Simulation summary

Calculations on ScPtAgAl (F-43m) with r²SCAN yield an elastic modulus C44 of 43.10 GPa, a Hill-averaged Poisson ratio of 0.391, an aggregate compressional wave velocity VP of 4.413 km s⁻¹, a transverse elastic wave velocity in the polycrystal of 1.870 km s⁻¹ and a θD from the mean sound velocity of 246.3 K.

With PET-OMat-S (machine-learned potential), we obtain for Ru3Ag2NiAl2 (P4/mmm) an elastic modulus C44 of 90.02 GPa, a Hill-averaged Poisson ratio of 0.360, an aggregate compressional wave velocity VP of 4.836 km s⁻¹, a transverse elastic wave velocity in the polycrystal of 2.263 km s⁻¹ and a θD from the mean sound velocity of 311.4 K.

Calculations on Gd2CoAl4Si2 (I4/mmm) with MACE-MPA-0 (machine-learned potential) yield an elastic modulus C44 of 55.87 GPa, a Hill-averaged Poisson ratio of 0.235, an aggregate compressional wave velocity VP of 5.723 km s⁻¹, a transverse elastic wave velocity in the polycrystal of 3.368 km s⁻¹ and a θD from the mean sound velocity of 421.6 K.

With SOGGA, we obtain for Pb₅Se₄Te (I4/m, #87) an elastic modulus C44 of 15.32 GPa, a Hill-averaged Poisson ratio of 0.268, an aggregate compressional wave velocity VP of 3.282 km s⁻¹, a transverse elastic wave velocity in the polycrystal of 1.847 km s⁻¹ and a θD from the mean sound velocity of 199.1 K.